DFT results

According to GGA-PBE, ordered Sn0.375Si0.125Ge0.5 in P3m1 has a mean density of states in a window of roughly ±0.4 eV centred on EF of 0.090 states/eV per atom.